Computed values

DFT (PBEsol) predicts that Mn3Co3GaGe (space group P4mm) (-1% uniaxial strain along [001]) has an average strain perpendicular to the loading direction of 0.431 %.

DFT (PBEsol) gives layered perovskite potassium tetrafluoromanganate(II) (uniaxially strained by +1.5% along [110]) an average strain perpendicular to the loading direction of -0.506 %.